* HfZr3N (No. 221), neutral V(Hf), 40-atom simulation cell: HSEsol density of states within about 0.4 eV of the Fermi level 0.645 states/eV per atom
* PdCuSn (P4/nmm): LDA (remark: doubtful) density of states within about 0.4 eV of the Fermi level 0.463 states/eV per atom
* MgTi2Sn (No. 123), neutral V(Mg), 32-atom simulation cell: r2SCAN density of states within about 0.4 eV of the Fermi level 0.933 states/eV per atom
* Ti2C (I41/amd), N substituting for C, 1 in 8: AM05 density of states within about 0.4 eV of the Fermi level 0.534 states/eV per atom
* Ba2CuO2F2 (No. 139), neutral V(O), 35-atom simulation cell: r2SCAN density of states within about 0.4 eV of the Fermi level 0.093 states/eV per atom
* Ta6AlGe (No. 200): LDA density of states within about 0.4 eV of the Fermi level 1.078 states/eV per atom
* CoSeS (No. 198): v2-sregTM density of states within about 0.4 eV of the Fermi level 0.777 states/eV per atom
* BaW4O12 (No. 229), Mo(W), on 1 of 8 sublattice sites: rev-vdW-DF2 density of states within about 0.4 eV of the Fermi level 0.172 states/eV per atom
* WMo3Cu2Al10 (Cmmm), neutral W-on-Mo antisite (next to 12 Al), 32-atom cell: optB88-vdW density of states within about 0.4 eV of the Fermi level 0.185 states/eV per atom
* Ba2CuN2 (I4/mmm), neutral Cu vacancy, 25-atom cell: PBEsol density of states within about 0.4 eV of the Fermi level 0.756 states/eV per atom
* CaFe2SiP (No. 107), neutral V(Si), 25-atom simulation cell: MS1 (remark: doubtful: the cells may be in different spin or electronic states, so their differences needn't come from the stated change) density of states within about 0.4 eV of the Fermi level 0.457 states/eV per atom, net spin moment of the cell 12.12 μB
* Ti7Al (No. 225), neutral V(Al), 32-atom simulation cell: WC density of states within about 0.4 eV of the Fermi level 1.606 states/eV per atom
* 4H-Ag (No. 194), Ir(Ag) (site 2 of 2), on 1 of 36 sublattice sites: PBEsol (remark: doubtful: the k-mesh, or the interpolation on it, may be too coarse) density of states within about 0.4 eV of the Fermi level 0.331 states/eV per atom
* V2CrCo (No. 123), Fe(Co), on 1 of 8 sublattice sites: PBEsol density of states within about 0.4 eV of the Fermi level 0.994 states/eV per atom, spin polarisation near the Fermi level 14.88 %, net spin moment of the cell 5.714 μB, largest spin moment on one atom 0.870 μB
* BaMg6Ag4 (P-6m2), In substituting for Mg (11-fold site), 1 in 18: PBEsol density of states within about 0.4 eV of the Fermi level 0.523 states/eV per atom
* Sc4Nb4Bi3As (Amm2): r2SCAN-L density of states within about 0.4 eV of the Fermi level 0.731 states/eV per atom
* La5YSb6 (No. 12): OFR2 density of states within about 0.4 eV of the Fermi level 0.143 states/eV per atom
* Mo2Ru3Ni (No. 187), W(Mo), 25% W-doped: OFR2 density of states within about 0.4 eV of the Fermi level 1.118 states/eV per atom, spin polarisation near the Fermi level -7.72 %
* ZrRuSi (No. 9), neutral V(Zr) (9-fold site), 36-atom simulation cell: r2SCAN+SOC density of states within about 0.4 eV of the Fermi level 0.392 states/eV per atom
* Sc2IrCrO8 (No. 65), neutral Ir(Sc), 24-atom simulation cell: LDA density of states within about 0.4 eV of the Fermi level 0.500 states/eV per atom, spin polarisation near the Fermi level 21.18 %, net spin moment of the cell 2.777 μB, largest spin moment on one atom 1.622 μB
* Mg2PdZn5 (No. 139), Cu(Mg), on 1 of 8 sublattice sites: r2SCAN+rVV10 (remark: doubtful: the k-mesh, or the interpolation on it, may be too coarse) density of states within about 0.4 eV of the Fermi level 0.254 states/eV per atom
* Cr2WMoN4 (No. 156): PBEsol density of states within about 0.4 eV of the Fermi level 0.598 states/eV per atom
* δ-Al3Ni2, Cu(Ni), on 1 of 18 sublattice sites: PBEsol density of states within about 0.4 eV of the Fermi level 0.266 states/eV per atom
* Ag5SnSe6 (No. 12): BLYP density of states within about 0.4 eV of the Fermi level 0.422 states/eV per atom
* SrMgCu2Si2 (No. 164), Sn(Mg), on 1 of 4 sublattice sites: HSE06 density of states within about 0.4 eV of the Fermi level 0.353 states/eV per atom
* Ti2GaC MAX phase, Si(Ga), on 1 of 8 sublattice sites: r2SCAN density of states within about 0.4 eV of the Fermi level 0.342 states/eV per atom
* Sr5Ga2Al3Sn (No. 187), neutral Al(Ga), 33-atom simulation cell: r2SCAN+SOC density of states within about 0.4 eV of the Fermi level 0.332 states/eV per atom
* La2Ru3Ni (No. 166), Sr(La), on 1 of 8 sublattice sites: r2SCAN+SOC density of states within about 0.4 eV of the Fermi level 0.866 states/eV per atom
* La3NTeSe (No. 11): LDA density of states within about 0.4 eV of the Fermi level 0.441 states/eV per atom
* Mg3ScZr2 (No. 12), Hf(Zr) (next to 3 Mg, 3 Sc and 6 Zr), on 1 of 12 sublattice sites: r2SCAN density of states within about 0.4 eV of the Fermi level 0.871 states/eV per atom
* Ge5Si2C (Pm), P substituting for Ge (site 3 of 5), 1 in 20: r2SCAN density of states within about 0.4 eV of the Fermi level 0.115 states/eV per atom
* HfCoSi (No. 62), W(Hf), on 1 of 8 sublattice sites: MS-PBEl density of states within about 0.4 eV of the Fermi level 0.586 states/eV per atom